Crystal & Symmetry & Case & Functional & Remark & Result \\
\hline
InGaZnO4 & P2/m & P on O's site, Ga and Zn ordered in rows, charge -1, Cs symmetry, atom: the defect's P, with 1 Zn and 3 In as neighbours & RPBE at r2SCAN's lattice & the structure may be metastable in r2SCAN & single-atom (Einstein) wavenumber (stiffest axis, with all other atoms held) 491 cm-1 \\
silicon & #227 & Si PKA, bonded to 4 Si, 144-atom cell at 0 K, kicked along [-1 -0.52 -0.09], 43° from pointing at a bonded neighbour, on a line that passes 1.2 Å from the Si atom 3.7 Å ahead & r2SCAN molecular dynamics & not checked against measurements; may be too low, as the damage wasn't relaxed; from the kinematics of one head-on collision with a free atom & minimum H ion energy to give the threshold recoil (for any lasting damage) 256 eV; minimum He ion energy to give the threshold recoil (for any lasting damage) 78.3 eV; minimum B ion energy to give the threshold recoil (for any lasting damage) 42.6 eV; minimum F ion energy to give the threshold recoil (for any lasting damage) 35.5 eV; minimum Ar ion energy to give the threshold recoil (for any lasting damage) 35.3 eV; minimum As ion energy to give the threshold recoil (for any lasting damage) 43.1 eV \\
[La(C$_{5}$H$_{7}$O$_{2}$)(H$_{2}$O)$_{7}$]²⁺(aq) & - & tricapped trigonal prismatic, singlet, ligand bound by 2 carbonyl O; ligand, in any protonation state: acetylacetonate & ωB97M-V/SMD//B3LYP-D4 with no outer waters & - & lowest Wiberg bond order from La to the ligand's carbonyl O 0.33; highest Wiberg bond order from La to the ligand's carbonyl O 0.36; lowest Wiberg bond order from La to water 0.22; highest Wiberg bond order from La to water 0.24 \\
interstitial H near the a-SiO$_{2}$/a-InGaZnO$_{4}$ interface (model 2) & - & 0.4 Å into the amorphous SiO2 from interface 2, bonded to 1 O at charge +1, bonded to 1 Zn at charge -1 & HISS & one site in one model; the H stays a proton, with its electrons on the stack's own atoms; its depth differs with its charge; the same calculation in HSE06 missed its lab check & effective correlation energy U (charge 0) -2.87 eV \\
β-Si3N4(0001) with 6.0 NH2 and 6.0 NH per nm² & - & band of the symmetric N-H stretch of weakly hydrogen-bonded NH2 bonded to Si (4 modes per cell) at the reacting site before the step N-H* + SiMe3(NMe2) → N-SiMe2(NMe2)* + CH4, 1.5 nm² cell & PBEsol & - & mean length of the stretching bonds 1.023 Å \\
the reaction CH3CH2NHCH3* → CH3CHNHCH3* + H* on Ni-terminated δ-Ni2Si(100) (axes b < a < c) & - & - & harmonic transition-state theory on RPBE//rev-vdW-DF2 & - & log10 of the forward rate constant in s⁻¹ (200 °C) 1.7; log10 of the forward rate constant in s⁻¹ (300 °C) 3.7; log10 of the forward rate constant in s⁻¹ (400 °C) 5.1; log10 of the backward rate constant in s⁻¹ (300 °C, per site at unit coverages) 8.6; log10 of the reaction probability per collision from the gas (300 °C) -8.8 \\
Li adatom on porous free-standing graphene lacking one six-atom ring, the 6 dangling-bond edge atoms each capped by one H & - & at the transition state for passing through & r2SCAN+rVV10 & the spin state depends on the k-mesh & Hirshfeld moment of Li 0.00 μB; net spin moment 0 μB \\
rock-salt Al$_{0.75}$Sc$_{0.25}$N with 18.8% of the cations replaced by Ca and 6.25% of the N atoms removed for charge neutrality & - & stress-free, one quasi-random Al27Sc12Ca9N45 cell & r2SCAN+rVV10 & - & mean Bader charge of Al 2.48 e; mean Bader charge of Sc 1.87 e; mean Bader charge of Ca 1.42 e; mean Bader charge of N -2.27 e \\
amorphous Ga-Zn oxide (Ga:Zn = 1:1) & - & Ga atom (with a share of the trapped electrons; neighbours O at 1.82, 1.88 and 1.91 Å; nearest metal Zn at 2.57 Å; 1.77 Å from the defect) at an O vacancy (charge 0; the missing O was bonded to 2 Ga and 2 Zn; nearest metals Zn at 1.7 Å, Ga at 1.8 Å, Ga at 1.8 Å, Zn at 2.6 Å and Zn at 3.1 Å) & LAK ΔSCF on r2SCAN geometries & not checked against measurements; a learned potential made the glass & core-level Ga 2p binding-energy shift (relative to its element's mean in the defect-free film) -0.47 eV \\
NH* → H* + N* on the Si-terminated C49-TiSi$_{2}$(021) surface (a < c < b) & - & - & harmonic transition-state theory on optB88-vdW//rev-vdW-DF2 & the same calculation in rev-vdW-DF2 missed its lab check on barriers & log10 of the forward rate constant in s⁻¹ (200 °C) 0.2; log10 of the forward rate constant in s⁻¹ (300 °C) 2.5; log10 of the forward rate constant in s⁻¹ (400 °C) 4.1; log10 of the backward rate constant in s⁻¹ (300 °C, per site at unit coverages) 0.6 \\
SnO$_{2}$:Nb (P42/mnm, 3.12% of Sn sites, [Nb] = 8.6×10²⁰ cm⁻³) & - & periodic array of neutral dopants, at the undoped r2SCAN lattice, no spin-orbit coupling & LAK on r2SCAN geometries & not checked against measurements; dopant states pin the Fermi level, so the carrier count is an estimate & shift of the valence band edge on doping (aligned at the host's cores) 0.002 eV; spectral weight kept by the valence band edge 100 %; share of the valence band edge on Nb 0.0 %; spin splitting of the valence band edge (minority minus majority) -0.002 eV; shift of the conduction band edge on doping (aligned at the host's cores) 0.108 eV; spectral weight kept by the conduction band edge 95 % \\
Co-doped, O-deficient tetragonal ZrO$_{2}$ (P42/nmc) with Co on 3.12% of cation sites and compensating vacancies on 1.56% of O sites & - & stress-free, one quasi-random Zr31CoO63 cell & r2SCAN+rVV10 & not checked against measurements & Hill bulk modulus 183 GPa; Hill shear modulus 67 GPa \\